DFT results

crystal; case; theory; remark; result
amorphous 1:1:2 indium-gallium-zinc oxide; O atom (neighbours Ga at 1.83 Å (which has 4 O), Zn at 1.92 Å (4 O), Zn at 1.95 Å (4 O)), defect-free quenched configuration #4, spectral broadening 1 eV, measured ZnO peak used as the energy calibration standard; r²SCAN with a full core hole; "such values missed their lab check; a learned potential made the glass"; "onset of the O K-edge absorption (where the cross-section reaches 0.25 Mb) 532.09 eV; centroid of the O K-edge absorption (over 528 to 548 eV) 538.42 eV; peak energy of the O K-edge absorption (the only peak) 535.1 eV"
bare amorphous HfO2; "etch step *OH + *OH → *O + H2O(g) (H2O forming from OH and a neighbouring OH; once the site has reacted with 2 HF), 1.19 nm² cell"; r²SCAN+rVV10; "not checked against measurements; one patch of a glass that a learned potential made; the initial surface may have a lower form"; "reaction energy (to the separated products) 2.17 eV; reaction energy (to the adsorbed products, before desorption) 1.05 eV"
antiparallel bilayer of HfS2 on H-MoTe2 sliding from AbA BaC to AbA CbA stacking; stacking written from the bottom layer up, anion sites capitalized, lattice mismatch fully accommodated by strain; DFT (LDA); "not checked against measurements; rough, as the gap is nearly or fully closed; the LDA lacks long-range dispersion"; interlayer binding energy (in AbA CbA stacking) 14.72 meV/Å²
interstitial O at the asymmetric 31° grain boundary (-5 -3 4)/(-3 2 1) in θ-CuAl2; site ranked 46 of 88 from the most stable by a learned potential, 0.91 solute atoms per nm²; LAK + Landauer transport; the same calculation in r2SCAN missed its lab check on pure metals' clean boundaries; "specific resistance added to the clean boundary's 0.086 fΩ m²; specific resistance 1.12 fΩ m²; mean electron reflection probability (incident from the (-5 -3 4) grain) 51.7 %; mean electron reflection probability (incident from the (-3 2 1) grain) 50.2 %; Landauer conductance per area 0.4554 ×10¹⁵ S/m²"
clean Mo(110); reaction C6H6 → C6H5* + H* (by C-H scission), 10 Pa gas pressure, 1.12 nm² cell; transition-state theory on optB88-vdW//r²SCAN+rVV10; r2SCAN+rVV10 missed its lab check on sticking probabilities; "Arrhenius activation energy of the reaction from the adsorbed state (250 °C) 0.76 eV; log10 of the rate constant of the reaction from the adsorbed state in s⁻¹ (250 °C) 6.1; log10 of the reverse rate constant in s⁻¹ (250 °C) 5.4; log10 of the reaction probability per collision (250 °C) 0.0"
Si; Vac(Si)–Ge(Si) complex, charge +1, spin 1/2, about Cs symmetry, nucleus: Si with 3 Si at 2.34 to 2.37 Å and 1 Ge at 2.40 Å, 5.99 Å from the atom with the most spin; PBEsol on HSE06 geometries; sensitive to the k-mesh; net spin on the atom (in its Voronoi cell) 0.036 electrons
gaseous TiH(NHMe)3; name: hydridotris(methylamido)titanium; ωB97M-V without VV10//ωB97X-D3(BJ); -; dipole moment 1.97 D
a single Cu adatom at a B step (with a triangular microfacet), with Ge in every second site of its edge, of Cu(111); -; transition-state theory on RPBE with r²SCAN+rVV10's prefactor; "the same calculation in r2SCAN+rVV10 missed its lab check on barriers; the added element's arrangement is assumed; only a scale, as the barrier is under 3 kT"; "rate per path of hopping on the terrace (250 °C) 2.2e+11 s⁻¹; rate per path of hopping on the terrace (400 °C) 3.7e+11 s⁻¹"
gas-phase reaction GaMe2(SH) → GaMe2 + SH; -; a collision-limit estimate on r²SCAN-D4//PBE0-D3(BJ); not checked against measurements; "log10 of an upper bound on the high-pressure rate constant in s⁻¹ (200 °C) -23.0; log10 of an upper bound on the high-pressure rate constant in s⁻¹ (300 °C) -16.0; log10 of an upper bound on the high-pressure rate constant in s⁻¹ (400 °C) -11.0"
CCHC adsorbed on Ru(0001); -; r²SCAN+rVV10//rev-vdW-DF2; the same calculation in rev-vdW-DF2 missed its lab check; formation energy (against CH4(g) and H2(g)) 3.60 eV
gas-phase reaction HCl + cyclo[CH2SiH2CH2SiH2] → CH3SiH2CH2SiH2Cl; "second reactant: a molecular model of a carbosilane ring of two Si; surface modeled: a low-k organosilicate"; CCSD(T)//ωB97X-D3(BJ); not checked against measurements; activation enthalpy at 298 K (from separated reactants, singlet path) 120.3 kJ/mol
arsenic-doped Si3Ge (P-4m2) with [As_Ge] = 1.5×10²¹ cm⁻³ (12.5% of that sublattice); ordered alloy phase, neutral dopant superlattice, r2SCAN cell parameters of the undoped host, -42m symmetry at the dopant; DFT (r2SCAN); not checked against measurements; "mean nearest-neighbor distance of As 2.431 Å; displacement of As from the lattice site 0.00 Å; mean nearest-neighbor distance of the replaced atom in the undoped host 2.396 Å"
SiICH2CHCH2* → SiCH2CHCH2* + I* on Co/Si-terminated CoSi(100); -; optB88-vdW//rev-vdW-DF2; the same calculation in rev-vdW-DF2 missed its lab check; activation barrier from the adsorbed reactant 0.37 eV
H interstitial in amorphous In-Ga-Zn-O (In:Ga:Zn = 3:1:2); averaged across samples; DD-PBE0 + transition-state theory with r²SCAN prefactors; "a learned potential made the glass; the activation energy is too high, to judge by measurements"; "log10 of the defect's diffusivity in cm²/s (at 100 °C, Fermi level at the conduction band minimum, with trapping at charge -1) -18.0; log10 of the defect's diffusivity in cm²/s (at 200 °C, Fermi level at the conduction band minimum, with trapping at charge -1) -14.5; log10 of the defect's diffusivity in cm²/s (at 300 °C, Fermi level at the conduction band minimum, with trapping at charge -1) -12.2; log10 of the defect's diffusivity in cm²/s (at 400 °C, Fermi level at the conduction band minimum, with trapping at charge -1) -10.7"
bare NiAl(110) surface; "surface Al atom (bonded to 6 Ni and 4 Al, and to Co of the adsorbate; level with the adsorbate-free surface's top heavy atom) beside intact adsorbed Co(CO)3(NO), adsorbed at a surface density of 1.08 × 10¹⁴ per cm²"; RPBE ΔSCF on r²SCAN+rVV10 geometries; its lab check passed, but had no case like this; core-level Al 2p3/2 binding-energy shift (relative to the substrate's own line) -0.02 eV
gallium zinc oxide (amorphous, 1 Ga per 2 Zn); "O atom (bonded to 2 Ga and 2 Zn; 3.39 Å from the defect) (the lower in shift of 2 such) at an O vacancy holding one H (charge -1; as H on metal; the missing O was bonded to 2 Ga and 1 Zn; nearest metals Ga at 1.6 Å, Ga at 1.7 Å, Zn at 2.1 Å, Zn at 2.6 Å and Zn at 3.5 Å)"; DFT (r2SCAN); "not checked against measurements; a learned potential made the glass; metals trap two of the electrons, and in HSE06 such forms are almost never as stable as charge +1; without the cell's charged background, about 0.2 eV higher per unit of positive charge; with the core hole its sign may differ"; "initial-state O 1s binding-energy shift (relative to its element's mean in the defect-free film) -0.18 eV; initial-state O 1s binding-energy shift (relative to the same atom without the defect) -0.19 eV"